* triclinic Zn2HgCdSe3Te (space group P1): Stillinger-Weber (force field) transverse speed of sound in a polycrystal 2.069 km/s, elastic Debye temperature 230.4 K
* Pb2Si3Ge3 (space group Cm): DFT-PBEsol transverse speed of sound in a polycrystal 2.305 km/s, elastic Debye temperature 259.6 K
* tetragonal NiPt2Mo (space group P4/mmm): DFT-HSE06 transverse speed of sound in a polycrystal 2.580 km/s, elastic Debye temperature 352.7 K
* triclinic Ga2Ni8NbTi (space group P-1): PET-OMat-S (machine-learned potential) transverse speed of sound in a polycrystal 2.650 km/s, elastic Debye temperature 384.3 K